Calculated properties

r²SCAN predicts that orthorhombic Ba2Pd5In4 (Fmmm) has a ρ × λ (worst axis) of 35.0 ×10⁻¹⁶ Ω m².

r²SCAN predicts that CuAu14Si (Amm2) has a ρ × λ (worst axis) of 16.9 ×10⁻¹⁶ Ω m².

r²SCAN predicts that monoclinic Sc3MgN (C2/m) has a ρ × λ (worst axis) of 73.1 ×10⁻¹⁶ Ω m².

r²SCAN predicts that orthorhombic Zr6NbPd5 (Immm) has a ρ × λ (worst axis) of 14.2 ×10⁻¹⁶ Ω m².

r²SCAN gives Pd3Ag2Al (Cmmm) a ρ × λ (worst axis) of 19.7 ×10⁻¹⁶ Ω m².

r²SCAN predicts that tetragonal WRu2P (P4/mmm) has a ρ × λ (worst axis) of 10.6 ×10⁻¹⁶ Ω m².

r²SCAN gives tetragonal Fe2Al3 (I4/mmm) a ρ × λ (worst axis) of 43.9 ×10⁻¹⁶ Ω m².

r²SCAN gives CrCo5Al4 (P4/mmm) a ρ × λ (worst axis) of 22.7 ×10⁻¹⁶ Ω m² and a current spin polarisation P of 4 %.

r²SCAN gives monoclinic Sr2Zn2In (C2/c) a ρ × λ (worst axis) of 33.9 ×10⁻¹⁶ Ω m².

r²SCAN gives orthorhombic ScRuAuZn (Pmmm) a ρ × λ (worst axis) of 31.6 ×10⁻¹⁶ Ω m².

r²SCAN gives tetragonal Pd12PtAg3 (P4/mmm) a ρ × λ (worst axis) of 11.4 ×10⁻¹⁶ Ω m² and a current spin polarisation P of 30 %.

r²SCAN+U gives Ac2BiNiO6 (C2/m) a ρ × λ (worst axis) of 128 ×10⁻¹⁶ Ω m² and a current spin polarisation P of 39 %.